First-principles data

formula, system, functional, remark, harmonic wavenumber [cm-1], harmonic wavenumber with D in place of H [cm-1]
OH-terminated amorphous SiO2 (4.1 OH nm⁻²), "band of the Si-O stretch of OH bonded to Si (the lower in wavenumber of 2 such; one mode per cell) at the reacting site after the step O-H* + O-MoOCl3* → (O)2MoOCl2* + HCl (earlier: MoOCl4 binds at O-H and loses Cl as HCl), 1.5 nm² cell", r2SCAN+rVV10, "such values missed their lab check in r2SCAN+rVV10; one small patch, and a learned potential made the glass; the product may have lower forms", 924, 921